Task: estimate the r2SCAN result for cubic Cr2ZnSe2S2 [F-43m, #216] (at 600 K).
Answer: wavenumber below which modes carry 50% of the heat in a polycrystal with 100 nm grains 62 cm-1 and wavenumber below which modes carry 90% of the heat in a polycrystal with 100 nm grains 127 cm-1